Calculated properties

formula  symmetry  system  method  remark  result
cubic yttrium oxide  -  N_O-V_Y associate, charge +4, C1 symmetry, local vibrational mode: the highest of 6, mainly a stretch of O-N  PBEsol at r2SCAN's lattice  its lab check passed, but had no case like this  mode frequency (harmonic) 1437 cm^-1
OH-terminated α-cristobalite SiO2(101) with 4.9 single Si-OH groups per nm²  -  band of the bend of CH bonded to two C and Hf (mixed with the C-C stretch of CH bonded to two C and Hf; the 3rd highest in wavenumber of 6 such; 4 modes per cell) at the reacting site after the step O-H* + HfCp2Cl2 → O-Hf(C5H5)2Cl* + HCl, in-plane cell area of 1.6 nm²  r2SCAN+rVV10  such values missed their lab check in r2SCAN+rVV10; the product may have lower forms  intensity-weighted mean harmonic frequency 1085 cm^-1
SH/H-terminated Ge(100)-(2×1) (one of each per dimer, all SH on the same side of the dimer row)  -  band of the Mo-O stretch of O bonded to Mo (the higher in wavenumber of 2 such; one mode per cell) at the reacting site after the step S-H* + MoO2Cl2 → S-MoO2Cl* + HCl, in-plane cell area of 1.3 nm²  r2SCAN+rVV10  the product may have lower forms  harmonic normal-mode frequency 1006 cm^-1; harmonic wavenumber after deuteration (H → D) 1006 cm^-1
4H-silicon carbide  P63mc, #186  Cl_C-P_Si associate, 4H polytype, charge 0, Cs symmetry, local vibrational mode: the 3rd highest of 3, mostly of atoms other than the defect's P, in a phonon gap  PBEsol at r2SCAN's lattice  its lab check passed, but had no case like this  mode frequency (harmonic) 663 cm^-1
uncovered (111) face of iridium  -  band of the antisymmetric Si-F stretch of F bonded to Si (the lower in wavenumber of 2 such; one mode per cell) at the reacting site before the step F* + SiF3* → SiF4 (earlier: SiF4 dissociates at its bond to F), in-plane cell area of 1.0 nm²  r2SCAN+rVV10  such values missed their lab check in r2SCAN+rVV10  harmonic normal-mode frequency 893 cm^-1
HfO2  Pca21  C on O's site next to Y on Hf's site, charge -1, at a 4-fold site of O, C1 symmetry, local vibrational mode: the only one, an asymmetric Hf-C-Hf stretch  PBEsol at r2SCAN's lattice  its lab check passed, but had no case like this  mode frequency (harmonic) 842 cm^-1
otherwise H-passivated Si(001)-(2×1) surface  -  band of the rock of BH2 bonded to two Si (one mode per cell) at the reacting site after the step BH3(g) → BH2* + H* (at neighbouring atoms of two dimers in one row (bare Si and bare Si)), in-plane cell area of 2.4 nm²  GGA-PBEsol  the product may have lower forms  harmonic normal-mode frequency 548 cm^-1
Ru(0001), with a quarter layer of O in hcp hollows (2×2)  -  band of the C-H stretch of CH bonded to two C and Pt (the lower in wavenumber of 2 such; one mode per cell) at the reacting site after the step Pt(MeCp)Me3 → Pt(MeCp)Me2* + Me*, 1.0 nm² cell  rev-vdW-DF2  such values missed their lab check in r2SCAN+rVV10; the product may have lower forms  harmonic normal-mode frequency 2931 cm^-1
NH2/NH-terminated β-Si3N4(0001) (6.0 NH2 nm⁻², 6.0 NH nm⁻²)  -  band of the antisymmetric Si-N stretch of NH bonded to two Si (mixed with the bend of CH bonded to two C and Ru; one mode per cell) at the reacting site after the step Ru(chd)(CO)3 → Ru(chd)(CO)2* + CO (chd = 1,3-cyclohexadiene), in-plane cell area of 1.5 nm²  r2SCAN+rVV10  such values missed their lab check in r2SCAN+rVV10; the product may have lower forms  harmonic normal-mode frequency 925 cm^-1
a-InGaZnO4 (6.9 OH/nm²)  -  band of the Ga-O stretch of OH bonded to Ga (one mode per cell) at the reacting site before the step O-AlCl2* + H2O → O-AlCl(OH)* + HCl (earlier: AlCl3 monomer binds at O-H and loses Cl as HCl), in-plane cell area of 1.2 nm²  r2SCAN+rVV10  such values missed their lab check in r2SCAN+rVV10; one small patch, and a learned potential made the glass  harmonic normal-mode frequency 628 cm^-1
zinc-blende indium phosphide  F-43m, #216  Si_In-V_In associate, charge -1, C1 symmetry, local vibrational mode: the 7th highest of 7, in a phonon gap  r2SCAN meta-GGA  its lab check passed, but had no case like this; a nearby empty level may soften the modes too much  mode frequency (harmonic) 206 cm^-1; harmonic LVM frequency ω with ³⁰Si instead of ²⁸Si as the defect Si atom 204 cm^-1
wurtzite gallium nitride  -  point defect Na_Ga, charge 0, Cs but nearly C3v symmetry, local vibrational mode: the 2nd highest of 4, mainly a stretch of N-Na, in a phonon gap  HSE06 at r2SCAN's lattice  its lab check passed, but had no case like this  mode frequency (harmonic) 496 cm^-1
Mo(110), with half a layer of O in threefold hollows (2×1)  -  band of the in-plane vibration of H bonded to three Mo (mixed with the up-and-down vibration of H bonded to three Mo; the higher in wavenumber of 2 such; one mode per cell) at the reacting site after the step N2H4 → NHNH2* + H* (N2H4 dissociates at a bond to H), 1.1 nm² cell  r2SCAN+rVV10  such values missed their lab check in r2SCAN+rVV10; the product may have lower forms  harmonic normal-mode frequency 907 cm^-1; harmonic wavenumber after deuteration (H → D) 642 cm^-1
alpha-alumina  R-3c, #167  C_Al-Si_Al associate, charge -1, C1 symmetry, local vibrational mode: the 3rd highest of 5  r2SCAN meta-GGA  its lab check passed, but had no case like this  mode frequency (harmonic) 1012 cm^-1; harmonic LVM frequency ω with ³⁰Si instead of ²⁸Si as the defect Si atom 1000 cm^-1